First-principles data

1. decomposition of surface-bound CHCCCHCO to surface-bound CHCCCHC and oxygen adatom on Ir(100): rev-vdW-DF2 (remark: not checked against measurements) reaction energy at infinite separation of the adsorbed species 0.31 eV
2. amorphous In-Ga-Zn oxide (In:Ga:Zn = 2:1:1), O atom (bonded to 1 In and 2 Ga; 3.79 Å from the defect) at interstitial H (charge +1; as a hydroxyl; nearest metals Ga at 2.4 Å, Ga at 2.6 Å, Ga at 2.8 Å, In at 3.1 Å and Zn at 3.1 Å): DFT-r2SCAN (remark: such values missed their lab check; a learned potential made the glass) electric quadrupole coupling constant C_Q of the O-17 nucleus 6.03 MHz, electric field gradient asymmetry parameter 0.39
3. cubic TaC (tantalum carbide) [Fm-3m, cubic], solute Pd atoms, rich limits set by the pure elements or spontaneous vacancies, ignoring other compounds: DFT-r2SCAN (remark: this method missed its lab check) Ta-rich equilibrium activation enthalpy of diffusion via V_C, with its most stable site as the zero of energy 3.21 eV, C-rich equilibrium activation enthalpy of diffusion via V_C, with its most stable site as the zero of energy 4.68 eV
4. monoclinic hafnium oxide, Y–F defect pair (Y_Hf–F_O), charge -1, spin 1/2, on the O site with 3 Hf at a mean 2.08 Å, about C1 symmetry, nucleus: O with 4 Hf at 2.12 to 2.29 Å, 2.12 Å from the atom with the most spin: PBEsol on HSE06 geometries isotropic hyperfine parameter a for ¹⁷O -1.23 MHz, ¹⁷O anisotropic HFCC A_aniso (A∥ = A_iso + 2A_aniso) -6.14 MHz, ¹⁷O quadrupole coupling constant 0.28 MHz, local spin population from Voronoi analysis 0.078 electrons
5. β-Si3N4(0001) surface with 6.0 NH2/nm² and 6.0 NH/nm², reaction N-ZrCl3* + NH3 + NH3 → N-ZrCl2(NH2)* + NH3·HCl (co-reactant's ligand exchange; following N-H* + ZrCl4 → N-ZrCl3* + HCl; the grafted Zr is bonded to one N and three NH2 of the surface), 1.50 nm² cell: rev-vdW-DF2//r2SCAN+rVV10 (remark: r2SCAN+rVV10 missed its lab check on barriers) activation barrier, largest rise from a minimum to a saddle 0.63 eV, transition state energy with respect to the isolated reactants -0.24 eV, backward barrier, largest climb from a minimum to a saddle 0.43 eV
6. quartz (silica) [P3221, trigonal], Zr–Zr defect pair (Zr_Si–Zr_Si), charge +1, spin 1/2, about C1 symmetry, nucleus: O with 1 Si at 1.62 Å and 1 Zr at 1.93 Å, 2.47 Å from the atom with the most spin: r2SCAN on HSE06 geometries ¹⁷O quadrupole coupling constant -2.31 MHz, local spin population from Voronoi analysis 0.086 electrons
7. gas-phase reaction Hf(CH3)2Cp2 + cyclo[OSiH2OSiH2OSiH2OSiH2] → Hf(OSiH2OSiH2OSiH2OSiH2(cyclo[CHCHCHCHCH]))(CH3)2Cp, second reactant: a molecular model of a siloxane ring of four Si; surface modeled: silica: transition-state theory with Eckart tunneling on ωB97M-V//ωB97X-D3(BJ) (remark: not checked against measurements; another of the model's groups binds in the highest saddle, which may lie too low) log10 of the reaction efficiency k/k_coll at 100 °C in the high-pressure limit -29.6, log10 of the reaction efficiency k/k_coll at 200 °C in the high-pressure limit -24.9, log10 of the reaction efficiency k/k_coll at 300 °C in the high-pressure limit -21.9, log10 of the reaction efficiency k/k_coll at 400 °C in the high-pressure limit -19.7
8. reaction Ni(CH2CHCH2)(Cp)* → Ni(CH2CHCH2)* + (Cp)* on Ni/Si-terminated NiSi(111) precovered with 2.6 H per nm², 1.16 nm² cell: r2SCAN+rVV10//rev-vdW-DF2 (remark: the same calculation in rev-vdW-DF2 missed its lab check on clean surfaces' barriers; the barrier may be too high, as the path starts above the reactants' lowest state; the layer rearranges into a higher form than its reference, and a lower one may exist; DFT didn't follow the whole path) ETS relative to the gas-phase reactant -0.75 eV
9. amorphous InGaO_x (In/Ga = 1/2), Ga atom (bonded to 5 O; 3.58 Å from the defect) at interstitial H (charge -1; as H on metal; nearest metals Ga at 1.7 Å, Ga at 1.9 Å, In at 3.3 Å, Ga at 3.4 Å and Ga at 3.4 Å): LAK on r2SCAN geometries (remark: such values missed their lab check; a learned potential made the glass; usually not the lowest form at this charge) C_Q(⁷¹Ga) 19.8 MHz
10. elementary step Si(CH3)3(OH)* + * → Si(CH3)3* + OH* on W(110): rev-vdW-DF2 stretched Si-O bond length in the TS geometry (bond breaking) 1.85 Å, magnitude of the imaginary frequency at the transition state in the rigid-slab approximation 126 1/cm, net atomic Bader charges summed over the adsorbate in the transition state -0.23 e, ZPE(TS) − ZPE(reactant state) -0.03 eV
11. partially F-exchanged Cl–Si(100)-(2×1), one Cl per dimer atom before 3.4 exchanges of Cl for F per nm², one impact of a neutral 25 eV Ar atom, incident along the normal, aimed at a point 0.1 Å from the highest Si atom, on a line that passes 0.58 Å from F 1.5 Å above the top and 0.10 Å from Si at the top, slab at 0 K, depths below the host's highest atom, negative above it: r2SCAN molecular dynamics (remark: one trajectory, not a mean) nearest-neighbor distance dNN of the projectile at 43.3 fs 2.40 Å, nearest-neighbor distance dNN of the projectile at 63.8 fs 2.35 Å, nearest-neighbor distance dNN of the projectile at 144.5 fs 2.90 Å, nearest-neighbor distance dNN of the projectile at 210.5 fs 3.45 Å, nearest-neighbor distance dNN of the projectile at 240.5 fs 3.70 Å, nearest-neighbor distance dNN of the projectile at 301 fs 4.11 Å
12. adsorbate-free MgO(100), ordered monolayer of the thiol C8H18S (R-SH → RS* + H*, R = octyl, H* on a surface anion), 3.25 molecules per nm², 2 per cell: optB88-vdW on rev-vdW-DF2 geometries (remark: this kind of calculation missed its lab check; such changes were mostly too negative; protons moved, so the layer isn't quite the equation's product) work function change upon coating (vacuum level shift, no band bending) 0.86 eV
13. tetragonal IrO2 (iridium oxide) [P42/mnm, tetragonal], Mg interstitial (Mg_i): RPBE on r2SCAN geometries (remark: not checked against measurements) E_sol(Mg) vs. bulk Mg -0.27 eV
14. h-BN [P63/mmc], B on N's site next to interstitial H, at the measured lattice, charge +1, atom: N with 3 B at 1.40 to 1.48 Å, 2.2 Å from the defect: r2SCAN ΔSCF (remark: such values missed their lab check) ΔEB(N 1s) relative to the perfect crystal 1.34 eV, initial-state N 1s binding-energy shift with respect to the pristine crystal 1.59 eV, ΔEB(N 1s) due to final-state effects (vs. the pristine host) -0.25 eV
15. monoclinic YAl3N4 [Cm, monoclinic], substitutional Au on the Al site (Au_Al), an ordered alloy, on the 2a site with 4 N neighbours at a mean 1.96 Å: r2SCAN with HSE06 band edges (remark: a charge may not be stable; the carriers may be the host's own) highest stable charge q 4 e
16. w-aluminum nitride, substitutional C on the Al site (C_Al), net spin 0 μB at charge +1 and 1 μB at charge 0: DFT-HSE06 (remark: one vibration describes it poorly; such values missed their lab check) HR factor, q = +1, starting at the q = 0 geometry 18, ħΩ (charge +1, +1/0 configuration coordinate) 77 meV, ħΩ (charge 0, +1/0 configuration coordinate) 40 meV, emission linewidth at 0 K for hole capture by the 0 charge state 0.46 eV